According to r2SCAN meta-GGA, ScTi3 (P63/mmc) has a heat of formation of 0.07 eV per atom.
At the r2SCAN meta-GGA level, BaPdSeO$_{6}$ (P312) shows a heat of formation of -1.29 eV per atom.
According to r2SCAN+rVV10, Rb$_{3}$Nb$_{2}$Br$_{9}$ (P6$_{3}$/mmc) has a heat of formation of -1.50 eV per atom.
At the r2SCAN meta-GGA level, Ca2Ir5InB2 (P4/mbm) shows a heat of formation of -0.53 eV per atom.
At the r2SCAN meta-GGA level, CaY2AgAu2Al3 (Amm2) shows a heat of formation of -0.67 eV per atom.
According to r2SCAN+rVV10, CuSbAsTe (R-3m) has a heat of formation of -0.03 eV per atom.
At the r2SCAN+rVV10 level, Ba$_{5}$Ag$_{2}$N (Fmmm) shows a heat of formation of -0.31 eV per atom.
At the r2SCAN+rVV10 level, Na$_{3}$BiCl$_{6}$ (C2) shows a heat of formation of -1.77 eV per atom.